First-principles data

Crystal; Symmetry; System; Method; Result
TiGe2O6; C2/c; Al dopant on a Ti site (AlTi); r²SCAN with HSE06 band edges; "unpaired electrons (charge +1) 0.00; unpaired electrons (charge 0) 1; unpaired electrons (charge -1) 0.00"
Cr3SeBr7; P3m1; -; r²SCAN+U+rVV10; "nearest neighbours (Cr–Se) 2.48 Å; nearest neighbours (Cr–Br) 2.52 Å"